Computed values

Calculations on Te on Si's site next to interstitial O in diamond cubic Si in Fd-3m (charge 0) with r2SCAN (remark: such values missed their lab check; one k-point can split like atoms by about 0.3 eV; the frozen core may make Si's shifts 10 to 20% too large) yield an initial-state Si 2p binding-energy shift from the perfect crystal (one atom 3.8 Å from the defect's centre, the higher in value of 2 sorts there) of 0.36 eV, an initial-state Si 2p binding-energy shift from the perfect crystal (mean over 2 atoms 4.1 Å from the defect's centre) of 0.18 eV, an initial-state Si 2p binding-energy shift from the perfect crystal (mean over 2 atoms 4.7 Å from the defect's centre) of 0.13 eV, an initial-state Si 2p binding-energy shift from the perfect crystal (one atom 4.8 Å from the defect's centre) of -0.07 eV, an initial-state Si 2p binding-energy shift from the perfect crystal (one atom 5.1 Å from the defect's centre) of 0.17 eV and an initial-state Si 2p binding-energy shift from the perfect crystal (one atom 5.2 Å from the defect's centre) of 0.07 eV.